DFT results

formula & symmetry & system & functional & remark & result \\
\hline
α-aluminum oxide & - & Se at the O position, μ_tot(q = +4) = 0 μB, μ_tot(q = +3) = 1 μB & hybrid DFT (HSE06) & it has rearranged away from the named sites; one charge is never the lowest (negative U); an unsure charge correction & (3+/4+) charge transition level above the VBM 3.25 eV; (3+/4+) charge transition level below the CBM 4.87 eV \\
silicon-I & - & Cl substitutional, charge +2, spin 1/2, about C2v symmetry, nucleus: Si with 4 Si at 2.35 to 2.36 Å, 3.89 Å from the atom with the most spin, mean of 2 alike & PBEsol on HSE06 geometries & another electronic state than HSE06's & local spin population from Voronoi analysis 0.002 electrons \\
an isolated pair of neutral Li and Ne atoms & - & lowest electronic state found, head-on collision, by centre-of-mass energy & scalar-relativistic CCSD(T) & not checked against measurements & r_min at 1 eV 1.461 Å; r_min at 3 eV 1.228 Å; r_min at 10 eV 0.990 Å; r_min at 30 eV 0.777 Å; r_min at 100 eV 0.526 Å; r_min at 300 eV 0.3117 Å \\
unimolecular gas-phase decomposition of Rh(CO)(NH3) to Rh(CO) + NH3 & - & - & PBE0-D3(BJ)//ωB97X-D3(BJ) & not checked against measurements & bond cleavage energy at 0 K 1.34 eV \\
cubic Mo (molybdenum) & No. 229 & Sn substituting for Mo at the (112) coherent twin boundary & RPBE on r2SCAN geometries & not checked against measurements & segregation energy at the site closest to the fault plane (negative = bound) -0.210 eV \\
trigonal Ni2Al3 & No. 164 & off-center Cl on the Ni site & RPBE + defect scattering theory & not checked against measurements & Tr(Δρ_0)/(3c) (c → 0) 28.7 μΩ cm per at.% \\
aqueous [Ge(H2PO4)2(OH)2(H2O)] complex & - & trigonal bipyramidal, singlet, ligand bound by 2 phosphoryl O, protonated at phosphoryl O ×4; ligand, in any protonation state: phosphate & B3LYP-D4/C-PCM with no outer waters & - & highest normal-mode frequency (harmonic) 3779 cm-1 \\
gaseous RuCl2⁺ & - & cation of: ruthenium dichloride & ωB97M-V//ωB97X-D3(BJ) & - & GS spin multiplicity 4 \\
adsorbate reaction HI* + O* ⟶ OH* + I* on the (110) surface of tungsten & - & - & optB88-vdW//rev-vdW-DF2 & not checked against measurements & ΔE of reaction with adsorbates at infinite separation -1.10 eV \\
the reaction Al(acac)I2* → AlI2* + acac* on Al/Ni-terminated NiAl(110) & - & acac: acetylacetonate & RPBE//rev-vdW-DF2 & the path may rise further; only an estimate, as no saddle converged; further bonds break past the saddle & energy of the activated complex relative to the reactant in the gas phase 1.81 eV \\
rock salt Al0.75Sc0.25N with Ca on 4.17% of the cation sites and Zr on 4.17% of the cation sites & - & stress-free, one quasi-random Al32Sc12Zr2Ca2N48 cell & r2SCAN+rVV10 & - & average effective coordination number of Zr 5.9; d_mean(Zr), bond length 2.162 Å; average effective coordination number of N 5.7; d_mean(N), bond length 2.101 Å \\
HNEt2 adsorbed on bare TiN(100) & - & coverage 0.86 per nm², intact & r2SCAN+rVV10 & this method missed its lab check & energy of adsorption, negative when adsorption is favorable -1.15 eV \\
amorphous InGaZnO4 (cooled at 270 K/ps) & - & Ga atom (bonded to 4 O; 3.14 Å from the defect) at interstitial H (charge -1; as H on metal; nearest metals Ga at 1.7 Å, In at 2.0 Å, In at 2.7 Å, Ga at 3.1 Å and Ga at 3.1 Å) & DFT (r2SCAN) & such values missed their lab check; a learned potential made the glass; usually not the lowest form at this charge & C_Q (e²qQ/h) of ⁷¹Ga 15.7 MHz; η (EFG) 0.26 \\
water-induced Si–Ge bond scission in aqueous SiH(GeH3)(SiH3)-GeH3 (a molecular model of SiGe) & - & associative mechanism, in pure water, 3 extra water molecules treated explicitly & ωB97M-V/SMD//B3LYP-D4 & this method missed its lab check; no saddle was found, so a constrained structure stands in for it & E_el(TS2, Si–Ge cleavage) − E_el(separated reactants) 84.4 kJ/mol \\
clean Ge(001) 2×1 & - & reaction Ga (adatom) + Ge (top layer) → Ga (top layer) + Ge (adatom) (incorporation of an adatom), slab model with a 2.56 nm² lateral cell & HSE06-D3(BJ)//r2SCAN+rVV10 & not checked against measurements & E_inc (negative = favorable) 0.07 eV \\
gaseous CH3C(CH3)2CH3 & - & at 10 Pa with 100 Pa N2 as the bath gas & unimolecular rate theory on ωB97M-V//PBE0-D3(BJ) & this method missed its lab check on main-group rates & log10 of the upper-bound overall first-order rate of one-step unimolecular decomposition in s⁻¹ at 100 °C -30.3; log10 of the upper-bound overall first-order rate of one-step unimolecular decomposition in s⁻¹ at 200 °C -19.6; log10 of the upper-bound overall first-order rate of one-step unimolecular decomposition in s⁻¹ at 300 °C -12.6; log10 of the upper-bound overall first-order rate of one-step unimolecular decomposition in s⁻¹ at 400 °C -7.7; T at which k_uni,max = 0.01 s⁻¹ (upper bound, all one-step unimolecular decomposition channels) 570 °C \\
dissociation of adsorbed SiBrCH3 into adsorbed CH3 and SiBr on Si-terminated C49 TiSi2(021) (lattice parameters a < c < b) & - & - & optB88-vdW//rev-vdW-DF2 & not checked against measurements & ΔE of reaction with adsorbates at infinite separation -0.34 eV \\
gas-phase reaction Rh(Me-amd)(cod) → Rh(cod) + Me-amd & - & Me-amd: N,N'-dimethylacetamidinato, cod: 1,5-cyclooctadiene & a collision-limit estimate on r2SCAN-D4//PBE0-D3(BJ) & not checked against measurements & log10 of an upper bound on the high-pressure rate constant in s⁻¹ at 200 °C -20.2; log10 of an upper bound on the high-pressure rate constant in s⁻¹ at 300 °C -13.0; log10 of an upper bound on the high-pressure rate constant in s⁻¹ at 400 °C -8.0 \\
In-Ga-Zn oxide (amorphous, 1:4:1 metal atomic ratio) & - & In atom (bonded to 6 O; 2.70 Å from the defect) at interstitial H (charge -1; as a hydroxyl; nearest metals Ga at 2.6 Å, In at 2.7 Å, In at 2.8 Å, In at 2.9 Å and Zn at 2.9 Å) & DFT (r2SCAN) & not checked against measurements; a learned potential made the glass; metals trap two of the electrons, and in HSE06 such forms are almost never as stable as charge +1; includes a lasting rearrangement of the glass; without the cell's charged background, about 0.2 eV higher per unit of positive charge; with the core hole its sign may differ & initial-state indium 1s core-electron binding energy minus its mean value in the film without defects -0.47 eV; defect-induced initial-state shift in the In 1s binding energy of the same atom -0.18 eV \\
hexagonal SiC (silicon carbide) & No. 186 & knocked-on carbon atom, one simulation of a 29.7 eV primary knock-on atom with 4 bonds to silicon on one of the crystallographically distinct 4H sites, supercell of 192 atoms at 0 K, launched in the [0.59 -1 0.41 -0.04] direction, 34° from head-on to a bonded atom, along a line missing the carbon atom 3.0 Å ahead by 0.4 Å & HSE06 on r2SCAN geometries & not checked against measurements & total formation energy of the relaxed residual defects 11.96 eV \\
surface decomposition of CH2OH* to HCHO* + H* on the Al termination of Al3Ti(110) & - & - & harmonic transition-state theory on r2SCAN+rVV10//rev-vdW-DF2 & the same calculation in rev-vdW-DF2 missed its lab check on barriers & log10 k_f(200 °C) in s⁻¹ 6.9; log10 k_f(300 °C) in s⁻¹ 7.9; log10 k_f(400 °C) in s⁻¹ 8.6; common logarithm of the rate constant of the back reaction in s⁻¹ per site, at 300 °C and unit coverages 4.8 \\
SiON wet-etch step in which HF and H3O⁺ jointly cleave the Si-N bond of the model cluster Si(OSiH3)2(NH2)-NHSiH3 in water & - & 3 more waters included explicitly, 1 mol dm⁻³ etchant with its components already associated, proceeds associatively & r2SCAN-D4/SMD//B3LYP-D4 & this method missed its lab check & Gibbs free energy change for forming the third intermediate (adduct) from the isolated reactants at 25 °C -68.7 kJ/mol; ΔG(TS4) vs. separated reactants (Si–N cleavage, 25 °C) -39.8 kJ/mol; ΔG of the product complex vs. separated reactants (25 °C) -100.3 kJ/mol \\
rock-salt MgO with 1 Be for Mg in 16 formula units & - & (001) film at +1% biaxial strain, space group Cm, pseudocubic axes a ≤ b, single domain at 0 K and fixed strain & DFT-PBEsol & not checked against measurements; r2SCAN+rVV10 misses the rise in permittivity seen in real (Be,Mg)O films & through-thickness large-signal dielectric constant κ for a ±1 MV/cm field swing 9.71; through-thickness polarization induced by a 1 MV/cm field (polarity with the weaker response) 0.77 μC/cm²; energy density ∫E dP on charging to 1 MV/cm in the stiffer of the two out-of-plane directions 0.38 J/cm³ \\
single gas-phase pair of neutral O and I atoms & - & collision treated classically, repulsive wall only, lowest state found, as a function of relative translational energy & scalar-relativistic Hartree-Fock & not checked against measurements & momentum-transfer cross section at 100 eV 3.22 Å²; momentum-transfer cross section at 300 eV 1.93 Å²; momentum-transfer cross section at 1000 eV 0.927 Å²; momentum-transfer cross section at 3000 eV 0.422 Å² \\